Calculated properties

Formula	Symmetry	System	Functional	Remark	Result
adsorbed cyclo-C(CH3)CH2CH2CHCH on the (100) surface of rhodium	-	-	rev-vdW-DF2	-	d(C_ads–Rh_surf), shortest 2.11 Å; maximum C–C bond distance in the adsorbate 1.54 Å
dangling bond of Si3≡Si• type near the Si(001)/HfSiO4 interface	-	0.6 Å into the Si from interface 1, the upper (001) face of Si against HfSiO4, total charge 0, reaction: Si• + H2S → Si-SH + H	r2SCAN+rVV10	one path at one site in one model; a route with other bond changes is lower; the released atom ends up bonded, not free; an end point may not be fully relaxed; more than one step, with one saddle converged; the path dips below its start; not checked against measurements	forward activation energy 0.57 eV
one boron atom introduced into the amorphous WSi2 structure	-	in one cell, at the highest saddle of the easiest endless path, with nearby atoms Si 1.96, Si 2.03, W 2.16, W 2.28, W 2.50 Å away, without zero-point energy	RPBE on rescaled r2SCAN geometries	not checked against measurements; for H in metallic glasses such barriers are mostly above the measured ones; a learned potential made the glass	apparent activation energy of permeation per atom, α-rhombohedral B reference 1.66 eV
transition-state structure for N diffusing into NbSi2(10-12) (Si termination)	-	between the most favorable on-surface site and the most favorable site in the first 2.15 Å below the surface, 1.0 N atoms/nm²	rev-vdW-DF2	-	largest atomic displacement in the host lattice 0.94 Å; E_strain(host) 0.98 eV
SiO2	P41212	α-cristobalite structure, in tension along [100], other stresses relaxed	r2SCAN meta-GGA	-	ΔV/V_0 at 1% tensile strain 1.2 %; ΔV/V_0 at 2.5% tensile strain 2.9 %; ΔV/V_0 at 5% tensile strain 6.0 %; ΔV/V_0 at 6.2% tensile strain 7.4 %; ΔV/V_0 at 6.9% tensile strain 8.2 %; ΔV/V_0 at 7.5% tensile strain 9.0 %
plasma-free ALD of Ni metal on Ni(111) by successive pulses of NiCl2, HI and H2	-	doses: 10 Pa for 2 s then 100 Pa for 10 s then 100 Pa for 10 s, with 5 s purges	a mean-field microkinetic model on rev-vdW-DF2 (worse than guessing on published processes)	this model missed its lab check; growth may be false or begin too cold, as the functionals may put it too far downhill; by-products leave only because the model's crowding weakens their binding; self-limited growth	net Ni GPC at 300 °C 3.4 atoms/nm²
clean Ru(0001)	-	band of the W-C stretch of C bonded to O, Ru and W (mixed with the skeletal bend at C bonded to O and W; skeletal bend at W bonded to four C and four Ru; 2 modes per cell) at the reacting site after the step W(CO)5* → W(CO)4* + CO* (earlier: W(CO)6 dissociates at its bond to CO), cell covering 1.0 square nanometres	r2SCAN+rVV10	not checked against measurements; the product may have lower forms	IR band intensity per simulation cell (electric field along the surface normal) 8.6 km/mol
monoclinic O2Zr	P21/c, #14	pair made of a scandium dopant on a zirconium site and a niobium dopant on a zirconium site, lowest-energy configuration for each charge state	r2SCAN meta-GGA	not checked against measurements	V_rel (q = 0) -4.5 Å^3; biaxial strain coefficient of the formation energy, (001) plane, tensile strain positive, charge state q = 0 87 meV/%; formation energy change per unit tensile strain under [100] uniaxial stress, defect charge 0 23 meV/%
ordered In0.5Al0.5P	P-4m2, #115	magnesium dopant on an indium site	HSE06 hybrid DFT	not checked against measurements	highest stable charge state 0.00 e; lowest stable net charge -1 e
amorphous InGaZnO4 with a surface OH density of 6.9 nm⁻²	-	band of the symmetric C-H stretch of CH3 bonded to C (one mode per cell) at the reacting site after the step O-H* + ZnEt2 → O-ZnEt* + C2H6, cell covering 1.2 square nanometres	r2SCAN+rVV10	not checked against measurements; one small patch, and a learned potential made the glass; noisy force constants; the product may have lower forms	IR band intensity per simulation cell (electric field along the surface normal) 4.4 km/mol
amorphous In-Zn oxide (In:Zn = 1:2)	-	In atom (bonded to 5 O; to 6 O without the defect; 2.65 Å from the defect) at an O vacancy holding one H (charge +1; as H on metal; the missing O was bonded to 3 In and 2 Zn; nearest metals Zn at 1.9 Å, In at 2.1 Å, In at 2.5 Å, In at 2.7 Å and Zn at 2.7 Å)	r2SCAN meta-GGA	not checked against measurements; a learned potential made the glass; without the cell's charged background, about 0.2 eV higher per unit of positive charge; with the core hole its sign may differ	In 1s binding energy shift in the initial-state approximation, relative to the In mean in the pristine film 0.61 eV; initial-state contribution to the In 1s binding energy shift, referenced to the same atom with no defect present 0.45 eV
reaction Hf(MeCp)N* → Hf(MeCp)* + N* on Hf/N-terminated HfN(100)	-	-	harmonic transition-state theory on RPBE//rev-vdW-DF2	the saddle has no imaginary mode on a rigid slab	log10 of the rate constant of the forward reaction in s⁻¹ at 200 °C -13.0; log10 of the rate constant of the forward reaction in s⁻¹ at 300 °C -8.6; log10 of the rate constant of the forward reaction in s⁻¹ at 400 °C -5.4; 300 °C reverse rate constant per site at unit coverages, log10(k/s⁻¹) 9.4